Crystal; Symmetry; Functional; Remark; Result
Na2CoGeO4; Pmn21; r²SCAN+U; -; "theoretical density 3.77 g/cc; decomposition energy ΔEd (compound minus competing phases) 28 meV/atom"
InPtNd; P-62m; r2SCAN; 4f moments left out; magnetization M 0.0 μ_B/atom
Nb2Te4O13; P-1; MPB, on r²SCAN with the gap of HSE06; -; minimum wavelength for anomalous GVD in a waveguide 665 nm
TcMg; P4/nmm; r²SCAN+rVV10, from the Fermi surface; -; average plasma frequency ωp 4.30 eV